compound  symmetry  theory  result
NaCl-type calcium monotelluride  -  LDA  hole mass (harmonic mean over directions) 0.285 m_e
Ti2HfCN2  I4mm  PBEsol  resistivity times mean free path, ρλ (in the basal plane) 7.949 10⁻¹⁶ Ω m²; resistivity times mean free path, ρλ (along c) 18.17 10⁻¹⁶ Ω m²; Poisson's ratio (Hill average) 0.211; longitudinal speed of sound in a polycrystal 7.967 km/s; transverse speed of sound in a polycrystal 4.820 km/s; elastic Debye temperature 728.3 K